Relaxed structures from a DFT study of B on C's site next to interstitial H in SiC (F-43m); 3C polytype

They can include metastable forms, forms that only their symmetry keeps from distorting, and reference structures, such as a clean host or a free molecule. Many lattices were held, and may come from another functional. Learned potentials proposed many of the starting structures, and made any amorphous part.

A supercell with the defect (1 B, 44 C, 1 H and 45 Si atoms), relaxed in r2SCAN:
91
Lattice="6.535 6.535 -4.3567 -6.535 4.3567 -6.535 -6.535 4.3567 6.535" pbc="T T T"
C -1.079 9.768 -9.837
Si -2.175 10.843 -8.762
C -1.091 7.622 -7.623
C -3.272 9.789 -7.631
C 1.096 9.776 -7.611
Si -4.348 6.537 -6.552
Si -0.004 6.536 -6.531
Si -2.186 8.704 -6.536
Si 2.188 8.697 -6.534
Si -4.343 10.897 -6.54
Si 0.024 10.786 -6.428
C -5.439 5.458 -5.473
C -5.439 9.808 -5.455
C -5.443 14.159 -5.45
C -1.093 5.457 -5.433
C -3.272 7.623 -5.446
C 1.087 7.619 -5.444
C -1.109 9.759 -5.399
C -3.272 11.988 -5.432
Si -6.511 6.642 -4.462
Si -4.366 4.359 -4.354
Si -0.003 4.36 -4.354
Si 2.177 6.53 -4.361
Si -4.346 8.729 -4.359
Si -6.531 10.891 -4.363
Si -4.362 13.07 -4.352
Si -2.184 6.539 -4.35
Si 0.003 8.69 -4.331
Si -2.184 10.897 -4.344
C -1.094 3.269 -3.268
B -7.622 5.446 -3.267
H -6.438 5.442 -3.271
C -3.278 5.447 -3.266
C 1.09 5.445 -3.269
C -1.093 7.617 -3.253
C 3.262 7.617 -3.281
C -5.438 7.651 -3.28
C -7.62 9.805 -3.27
C -3.265 9.808 -3.261
C 1.094 9.796 -3.26
C -5.446 11.977 -3.265
Si -0.005 2.179 -2.181
Si -2.184 4.357 -2.181
Si 2.177 4.352 -2.183
Si -4.365 6.535 -2.179
Si 0.003 6.534 -2.179
Si -6.533 8.724 -2.174
Si -2.18 8.713 -2.173
Si 2.191 8.708 -2.173
Si -8.71 10.892 -2.183
Si -4.356 10.891 -2.175
Si -6.536 13.061 -2.18
Si -8.71 6.585 -2.128
C -1.091 1.088 -1.092
C -3.271 3.266 -1.091
C 1.086 3.268 -1.098
C -5.439 5.434 -1.062
C -1.094 5.453 -1.104
C -3.277 7.623 -1.09
C 1.096 7.622 -1.091
C -7.614 7.66 -1.053
C -9.797 9.806 -1.096
C -5.446 9.807 -1.085
C -1.086 9.798 -1.088
C -3.261 11.973 -1.088
Si -2.186 2.175 -0.01
Si -4.347 4.354 0.016
Si 0.003 4.38 -0.026
Si -6.534 6.539 0.011
Si -2.181 6.533 -0.007
Si -8.714 8.73 0.016
Si -4.36 8.714 0.002
Si 0.006 8.709 -0.004
Si -2.175 10.885 -0.001
C -1.108 3.313 1.044
C -7.624 5.447 1.093
C -3.266 5.451 1.094
C -9.81 7.629 1.094
C -5.446 7.628 1.095
C -1.087 7.613 1.075
C -3.266 9.797 1.086
Si -6.533 4.355 2.181
Si -2.183 4.368 2.182
Si -8.716 6.536 2.18
Si -4.359 6.537 2.18
Si -2.174 8.696 2.161
Si 0.001 10.888 2.169
C -3.271 3.281 3.272
C -5.451 5.45 3.268
C -3.265 7.622 3.263
Si -4.359 4.362 4.354

A supercell with the defect (1 B, 44 C, 1 H and 45 Si atoms), relaxed in HSE06:
91
Lattice="6.535 6.535 -4.3567 -6.535 4.3567 -6.535 -6.535 4.3567 6.535" pbc="T T T"
C -1.079 9.767 -9.838
Si -2.175 10.842 -8.763
C -1.091 7.622 -7.624
C -3.272 9.789 -7.632
C 1.096 9.776 -7.611
Si -4.348 6.537 -6.552
Si -0.004 6.536 -6.531
Si -2.186 8.704 -6.537
Si 2.188 8.697 -6.534
Si -4.343 10.897 -6.54
Si 0.025 10.785 -6.426
C -5.439 5.459 -5.472
C -5.439 9.808 -5.455
C -5.443 14.159 -5.45
C -1.093 5.457 -5.432
C -3.272 7.623 -5.446
C 1.087 7.619 -5.444
C -1.109 9.758 -5.399
C -3.272 11.988 -5.432
Si -6.51 6.643 -4.464
Si -4.366 4.359 -4.354
Si -0.003 4.36 -4.354
Si 2.177 6.53 -4.361
Si -4.346 8.73 -4.359
Si -6.531 10.891 -4.363
Si -4.362 13.07 -4.352
Si -2.184 6.539 -4.35
Si 0.003 8.689 -4.331
Si -2.184 10.897 -4.345
C -1.095 3.27 -3.268
B -7.619 5.446 -3.267
H -6.433 5.442 -3.271
C -3.279 5.447 -3.266
C 1.089 5.445 -3.268
C -1.094 7.616 -3.253
C 3.262 7.617 -3.281
C -5.438 7.651 -3.28
C -7.62 9.805 -3.27
C -3.265 9.808 -3.261
C 1.094 9.796 -3.26
C -5.446 11.977 -3.265
Si -0.005 2.179 -2.181
Si -2.185 4.357 -2.181
Si 2.177 4.352 -2.183
Si -4.366 6.534 -2.179
Si 0.003 6.534 -2.179
Si -6.534 8.723 -2.174
Si -2.181 8.713 -2.173
Si 2.192 8.708 -2.173
Si -8.71 10.892 -2.183
Si -4.357 10.891 -2.175
Si 0.002 10.889 -2.176
Si -6.536 13.061 -2.18
Si -8.71 6.585 -2.128
C -1.091 1.088 -1.092
C -3.271 3.266 -1.091
C 1.085 3.268 -1.097
C -5.439 5.433 -1.062
C -1.094 5.453 -1.104
C -3.277 7.623 -1.09
C 1.096 7.622 -1.091
C -7.614 7.66 -1.052
C -9.797 9.806 -1.096
C -5.446 9.807 -1.085
C -1.086 9.798 -1.088
C -3.26 11.973 -1.088
Si -2.186 2.175 -0.01
Si -4.346 4.353 0.017
Si 0.003 4.38 -0.027
Si -6.534 6.539 0.011
Si -2.181 6.533 -0.007
Si -8.715 8.731 0.017
Si -4.361 8.714 0.001
Si 0.006 8.709 -0.004
Si -2.175 10.885 -0.001
C -1.109 3.313 1.043
C -7.624 5.447 1.093
C -3.266 5.451 1.094
C -9.81 7.629 1.094
C -5.446 7.628 1.095
C -1.087 7.613 1.075
C -3.266 9.797 1.086
Si -2.183 4.368 2.182
Si -8.716 6.536 2.18
Si -4.359 6.537 2.18
Si -2.175 8.696 2.16
Si 0.001 10.888 2.169
C -3.271 3.281 3.273
C -5.451 5.45 3.268
C -3.266 7.622 3.263
Si -4.359 4.362 4.354

A supercell with the defect (1 B, 44 C, 1 H and 45 Si atoms), relaxed in PBEsol:
91
Lattice="6.535 6.535 -4.3567 -6.535 4.3567 -6.535 -6.535 4.3567 6.535" pbc="T T T"
C -1.078 9.767 -9.839
Si -2.172 10.844 -8.761
C -1.092 7.623 -7.623
C -3.271 9.79 -7.631
C 1.095 9.776 -7.611
Si -4.348 6.537 -6.552
Si -0.004 6.536 -6.531
Si -2.187 8.704 -6.536
Si 2.187 8.696 -6.534
Si -4.342 10.897 -6.541
Si 0.022 10.781 -6.423
C -5.44 5.459 -5.473
C -5.439 9.808 -5.456
C -5.443 14.158 -5.451
C -1.094 5.458 -5.432
C -3.273 7.622 -5.446
C 1.086 7.619 -5.443
C -1.113 9.755 -5.396
C -3.271 11.988 -5.433
Si -6.512 6.647 -4.468
Si -4.369 4.359 -4.354
Si -0.003 4.36 -4.354
Si 2.177 6.529 -4.361
Si -4.346 8.73 -4.359
Si -6.531 10.891 -4.363
Si -4.362 13.07 -4.353
Si -2.185 6.539 -4.349
Si 0.003 8.688 -4.329
Si -2.185 10.897 -4.344
C -1.095 3.27 -3.268
B -7.61 5.446 -3.267
H -6.408 5.442 -3.272
C -3.28 5.447 -3.266
C 1.09 5.445 -3.268
C -1.095 7.616 -3.252
C 3.263 7.617 -3.28
C -5.439 7.652 -3.28
C -7.619 9.805 -3.27
C -3.265 9.808 -3.26
C 1.094 9.796 -3.26
C -5.447 11.977 -3.266
Si -0.006 2.179 -2.181
Si -2.186 4.357 -2.182
Si 2.178 4.353 -2.184
Si -4.368 6.534 -2.179
Si 0.003 6.534 -2.179
Si -6.534 8.723 -2.174
Si -2.181 8.713 -2.173
Si 2.192 8.708 -2.173
Si -8.71 10.892 -2.184
Si -4.357 10.891 -2.175
Si 0.001 10.889 -2.176
Si -6.536 13.062 -2.18
Si -8.707 6.584 -2.13
C -1.091 1.088 -1.092
C -3.273 3.266 -1.092
C 1.086 3.269 -1.098
C -5.44 5.433 -1.061
C -1.095 5.453 -1.105
C -3.279 7.623 -1.09
C 1.096 7.622 -1.091
C -7.614 7.661 -1.052
C -9.796 9.806 -1.096
C -5.446 9.808 -1.084
C -1.087 9.798 -1.088
C -3.26 11.972 -1.088
Si -2.187 2.175 -0.011
Si -4.347 4.353 0.017
Si 0.004 4.382 -0.028
Si -6.534 6.539 0.01
Si -2.182 6.532 -0.007
Si -8.716 8.731 0.017
Si -4.361 8.714 0.002
Si 0.006 8.709 -0.004
Si -2.174 10.885 0
C -1.113 3.317 1.04
C -7.624 5.448 1.093
C -3.267 5.451 1.094
C -9.811 7.629 1.094
C -5.447 7.628 1.095
C -1.087 7.612 1.074
C -3.267 9.797 1.086
Si -2.184 4.369 2.182
Si -8.717 6.536 2.18
Si -4.36 6.537 2.18
Si -2.175 8.696 2.16
Si 0.001 10.888 2.169
C -3.27 3.28 3.272
C -5.451 5.449 3.268
C -3.266 7.622 3.263
Si -4.359 4.362 4.354

A supercell with the defect (1 B, 44 C, 1 H and 45 Si atoms), relaxed in RPBE:
91
Lattice="6.535 6.535 -4.3567 -6.535 4.3567 -6.535 -6.535 4.3567 6.535" pbc="T T T"
C -1.078 9.767 -9.838
Si -2.171 10.844 -8.761
C -1.091 7.622 -7.623
C -3.271 9.791 -7.631
C 1.095 9.776 -7.611
Si -4.349 6.537 -6.552
Si -0.004 6.536 -6.531
Si -2.187 8.704 -6.537
Si 2.187 8.697 -6.534
Si -4.342 10.897 -6.541
Si 0.022 10.783 -6.425
C -5.44 5.458 -5.473
C -5.439 9.808 -5.456
C -5.443 14.158 -5.451
C -1.094 5.458 -5.432
C -3.273 7.622 -5.446
C 1.087 7.619 -5.443
C -1.113 9.755 -5.396
C -3.271 11.988 -5.434
Si -6.513 6.645 -4.466
Si -4.368 4.359 -4.354
Si -0.003 4.36 -4.354
Si 2.178 6.53 -4.361
Si -4.346 8.73 -4.36
Si -6.531 10.891 -4.363
Si -4.362 13.07 -4.353
Si -2.185 6.539 -4.349
Si 0.004 8.688 -4.33
Si -2.184 10.897 -4.344
C -1.095 3.27 -3.268
B -7.613 5.446 -3.267
H -6.417 5.443 -3.271
C -3.28 5.447 -3.266
C 1.09 5.445 -3.268
C -1.094 7.616 -3.252
C 3.264 7.617 -3.28
C -5.439 7.651 -3.28
C -7.619 9.805 -3.27
C -3.265 9.808 -3.261
C 1.094 9.796 -3.259
C -5.446 11.977 -3.266
Si -0.005 2.179 -2.181
Si -2.185 4.357 -2.182
Si 2.178 4.353 -2.184
Si -4.368 6.534 -2.179
Si 0.004 6.534 -2.179
Si -6.534 8.723 -2.174
Si -2.181 8.713 -2.173
Si 2.192 8.708 -2.173
Si -8.71 10.892 -2.183
Si -4.357 10.891 -2.175
Si 0.001 10.889 -2.176
Si -6.536 13.061 -2.18
Si -8.706 6.583 -2.13
C -1.091 1.088 -1.092
C -3.272 3.266 -1.092
C 1.086 3.269 -1.098
C -5.44 5.433 -1.062
C -1.095 5.453 -1.105
C -3.278 7.623 -1.09
C 1.097 7.622 -1.091
C -7.614 7.66 -1.052
C -9.796 9.806 -1.096
C -5.446 9.808 -1.084
C -1.087 9.798 -1.088
C -3.261 11.973 -1.088
Si -2.187 2.175 -0.01
Si -4.347 4.353 0.017
Si 0.004 4.381 -0.028
Si -6.534 6.539 0.01
Si -2.182 6.532 -0.007
Si -8.715 8.731 0.017
Si -4.361 8.714 0.002
Si 0.006 8.709 -0.004
Si -2.174 10.885 0
C -1.112 3.316 1.041
C -7.624 5.447 1.093
C -3.267 5.451 1.094
C -9.811 7.629 1.094
C -5.447 7.628 1.095
C -1.087 7.613 1.074
C -3.266 9.797 1.086
Si -2.184 4.369 2.182
Si -8.717 6.536 2.18
Si -4.359 6.537 2.18
Si -2.175 8.696 2.16
Si 0.001 10.888 2.169
C -3.27 3.279 3.272
C -5.451 5.449 3.268
C -3.265 7.622 3.263
Si -4.358 4.362 4.354
